DFT results

Within r2SCAN+rVV10, tricarbonyl(trimethylenemethane)ruthenium adsorbed on a full inhibitor layer of butyl(dimethylamino)dimethylsilane (bound by SiMe2(nBu)(NMe2) + H* → SiC6H15* + C2H7N; 2.1 per nm²) on amorphous SiO2 with 4.1 OH per nm² (1.45 nm² cell) (remark: one patch of a glass that a learned potential made; the slab has a lower form) is found to have a shortest C–H distance between the molecule and an inhibitor (C in the molecule, H in the inhibitor) of 2.71 angstrom, a Ru height of the precursor above the pristine layer's top heavy atom of 1.2 angstrom and an adsorbate net charge from Bader analysis of -0.01 e.

Within r2SCAN+rVV10, tricarbonyl(trimethylenemethane)ruthenium adsorbed on a full inhibitor layer of 3-hexyne (bound by hexyne → C6H9* + ½ H2; 3.4 per nm²) on bare W(110) (1.48 nm² cell) is found to have a shortest C–H distance between the molecule and an inhibitor (C in the molecule, H in the inhibitor) of 2.70 angstrom, a Ru height of the precursor above the pristine layer's top heavy atom of 3.3 angstrom and an adsorbate net charge from Bader analysis of -0.02 e.